First-principles data

At the DFT (PBE) level, a neutral Se-on-S antisite defect (Se_S) in Cd2 S1 Se2 Zn1 [Cm, #8] (cell size N_atoms = 30) shows a mean radial displacement of the defect's first coordination shell (positive outward) of 0.092 Å and a max. displacement of host atoms of 0.114 Å.
At the rSCAN level, a sheet of 2H-WTe2 [P63/mmc] (2 layers) shows an ionisation energy of 4.83 eV.
According to DFT (PBEsol), the Mo1 O5 W1 (010) surface [Amm2, #38] (3.7 Å thick film) has an E_surf of 0.61 J m⁻².
According to DFT (PBEsol), the neutral Ga vacancy (V_Ga) in a sheet of gallium monoselenide (biaxial strain ε∥ = +2%, cell size 36 atoms) (remark: doubtful) has a total magnetization of the cell of 0.424 μB and a maximum site-projected spin moment of 0.009 μB.